Compound & Case & Theory & d$_{TS}$(C–N) of the bond formed in the reaction [Å] & Lower bound on the imaginary frequency along the reaction coordinate at the transition state [cm^-1] \\
\hline
TiN (100), bare & reaction butanal → C4H8O* (in which its C bonds to the surface's N), 1.16 nm² cell & r2SCAN+rVV10 & 2.08 & 239 \\